Simulation summary

We ran DFT-PBEsol on monoclinic CdAu₃P₆ (C2, No. 5) and found that its cell volume per atom is 19 Å³/atom.